compound  symmetry  system  functional  thermoelectric power (TEP) at 300 K with doping of 1e+18 per cubic centimetre [μV K⁻¹]  thermoelectric power (TEP) at 300 K with doping of 1e+19 per cubic centimetre [μV K⁻¹]  thermoelectric power (TEP) at 300 K with doping of 1e+20 per cubic centimetre [μV K⁻¹]
Al11NO15  #1  electron carriers  HSE06 + spin-orbit coupling  -372  -184  -54